DFT results

Crystal  Space group  Theory  Remark  Mean electronic dielectric constant ε$_{∞}$  Average κ$_{L}$ at 300 K [W/m-K]  κ$_{L}$ (⊥ c, 300 K) [W/m-K]  c-axis lattice thermal conductivity at 300 K [W/m-K]  Orientation-averaged phonon thermal conductivity at 300 K for isotopically pure material [W/m-K]  Directionally averaged long-wavelength refractive index
BeHgZn2Te4  I-4  DFT-PBEsol  doubtful  9.895  3.699  3.974  3.151  3.767  3.146